{"formula": "LaZnAsO", "sg": "R-3m, rhombohedral", "case": "T = 600 K", "xc": "r2SCAN meta-GGA", "frequency below which heat is carried in 100 nm grains (50%) [cm-1]": 63, "frequency below which heat is carried in 100 nm grains (90%) [cm-1]": 132}
{"formula": "Cs5Nb2S4Br9", "sg": "Immm", "case": "at 300 K", "xc": "r2SCAN+rVV10", "frequency below which heat is carried in 100 nm grains (50%) [cm-1]": 24, "frequency below which heat is carried in 100 nm grains (90%) [cm-1]": 59}
{"formula": "Sc2WO6", "sg": "P42/mnm", "case": "at 300 K", "xc": "r2SCAN meta-GGA", "frequency below which heat is carried in 100 nm grains (50%) [cm-1]": 94, "frequency below which heat is carried in 100 nm grains (90%) [cm-1]": 265}
{"formula": "Ca2PtO4", "sg": "Cmmm, orthorhombic", "case": "T = 600 K", "xc": "r2SCAN meta-GGA", "frequency below which heat is carried in 100 nm grains (50%) [cm-1]": 124, "frequency below which heat is carried in 100 nm grains (90%) [cm-1]": 254}